Calculated properties

Crystal & Functional & Shortest Ti-Si distance (adsorbate Ti, surface Si) [Å] & Shortest titanium-titanium bond from adsorbate to surface [Å] & Shortest C-Si distance (adsorbate C, surface Si) [Å] & Longest titanium-carbon bond length in the adsorbate [Å] & Length of the longest C-C bond within the adsorbed species [Å] \\
\hline
Ti(cyclo[CCHCHCHCHCH]) adsorbed on Si-terminated C49-TiSi2(021) (axes a < c < b) & rev-vdW-DF2 & 2.50 & 2.88 & 1.93 & 2.43 & 1.42 \\